Compound	System	Theory	Remark	C_Q(¹⁷O) [MHz]
underdense amorphous InGaZnO4 of density 4.75 g/cm³	O atom (bonded to 1 Ga and 2 Zn at 1.80 to 1.97 Å), pristine structure from quench run 4	HSE06 on r2SCAN geometries	such values missed their lab check; a learned potential made the glass	4.76